First-principles data

At the PET-OMat-S (machine-learned potential) level, InS (C2/m) (remark: doubtful: it includes the strain energy of another functional's geometry) shows a relative energy vs. the P63/mmc polymorph of 39.08 meV/atom.

At the PET-OMat-S (machine-learned potential) level, NaS (disodium disulfide) (F-43m) shows a relative energy vs. the P63/mmc polymorph of 681.7 meV/atom.

At the GFN1-xTB (tight binding) level, hcp elemental tin (initially HCP) shows a relative energy vs. the P63/mmc polymorph of -1222 meV/atom.

At the r2SCAN meta-GGA level, HfN (hafnium(III) nitride) (P63/mmc) (starting prototype: NiAs) (remark: doubtful: it includes the strain energy of another functional's geometry) shows a relative energy vs. the P63/mmc polymorph of 327.6 meV/atom.

According to DFT (PBE), w-boron nitride (P63mc) (remark: doubtful: it includes the strain energy of another functional's geometry) has a relative energy vs. the P63/mmc polymorph of 75.13 meV/atom.

According to r2SCAN meta-GGA, γ-indium(II) selenide (R3m) (remark: doubtful: it includes the strain energy of another functional's geometry) has a relative energy vs. the P63/mmc polymorph of 1.20 meV/atom.

At the revPBE level, CuSe (Fm-3m) (remark: doubtful: it includes the strain energy of another functional's geometry) shows a relative energy vs. the P63/mmc polymorph of 92.48 meV/atom.

According to DFT-LDA, delta-niobium(III) nitride (remark: doubtful: it includes the strain energy of another functional's geometry) has a relative energy vs. the P63/mmc polymorph of 152.1 meV/atom.

At the DFT-LDA level, C (carbon) (Fd-3m) shows a relative energy vs. the P63/mmc polymorph of -11.75 meV/atom.

According to r2SCAN meta-GGA, ZrAs (zirconium monoarsenide) (P63/mmc) (starting prototype: NiAs) (remark: doubtful: it includes the strain energy of another functional's geometry) has a relative energy vs. the P63/mmc polymorph of 66.76 meV/atom.

At the LDA (VWN) level, FeS (iron monosulfide) (F-43m) (remark: doubtful: it includes the strain energy of another functional's geometry) shows a relative energy vs. the P63/mmc polymorph of 33.14 meV/atom.

At the DFT (PBE) level, Na2O (sodium monoxide) (Fm-3m) shows a relative energy vs. the P63/mmc polymorph of -151.7 meV/atom.

According to EAM (force field), fcc metallic silver has a relative energy vs. the P63/mmc polymorph of -0.17 meV/atom.

According to DFT (PBEsol), rutile tin(IV) oxide has a relative energy vs. the P63/mmc polymorph of -531.8 meV/atom.

According to AM05, cubic Heusler Mn3Ge (Fm-3m) (remark: doubtful: it includes the strain energy of another functional's geometry) has a relative energy vs. the P63/mmc polymorph of -68.15 meV/atom.

At the DFT-LDA level, hexagonal-diamond germanium (starting from the lonsdaleite prototype) shows a relative energy vs. the P63/mmc polymorph of 6.74 meV/atom.

At the PET-OMAD-S (machine-learned potential) level, MgZn (P-6m2) shows a relative energy vs. the P63/mmc polymorph of 85.32 meV/atom.

According to rSCAN, FeTe (ferrous telluride) (Fm-3m) (remark: not the ground state; doubtful: it includes the strain energy of another functional's geometry) has a relative energy vs. the P63/mmc polymorph of 244.5 meV/atom.

According to DFT (PBE), anticotunnite dicesium selenide has a relative energy vs. the P63/mmc polymorph of -53.81 meV/atom.